DFT results

Q: What does DFT (PBEsol) give for TiVO$_{4}$ in Pc?
A: The average distance d$_{avg}$ from Ti to the 6 nearest atoms is 1.964 Å.

Q: What does r2SCAN+D3(BJ) give for HfTiSSe$_{3}$ in C2/m?
A: The average distance d$_{avg}$ from Ti to the 6 nearest atoms is 2.565 Å.

Q: What does DFT (PBEsol) give for Ca$_{2}$Ti$_{3}$O$_{8}$ in C2/m?
A: The average distance d$_{avg}$ from Ti to the 6 nearest atoms is 1.968 Å.

Task: estimate the DFT (PBEsol) result for TaTi$_{2}$C$_{3}$ in Immm.
Answer: average distance d$_{avg}$ from Ti to the 6 nearest atoms 2.170 Å

Task: estimate the r2SCAN+D3(BJ) result for Hf$_{4}$TiSnS$_{12}$ in P$\bar{1}$.
Answer: average distance d$_{avg}$ from Ti to the 6 nearest atoms 2.457 Å

Q: What does DFT (PBEsol) give for Ti3GeO8 in C2/m?
A: The average distance d$_{avg}$ from Ti to the 6 nearest atoms is 1.954 Å.

Q: What does r2SCAN+D3(BJ) give for W$_{2}$TiMoSe$_{8}$ in Pmm2?
A: The average distance d$_{avg}$ from Ti to the 6 nearest atoms is 2.548 Å.

Q: What does DFT (PBE) give for Ba2Ca2TiRuO8 in Amm2?
A: The average distance d$_{avg}$ from Ti to the 6 nearest atoms is 1.982 Å.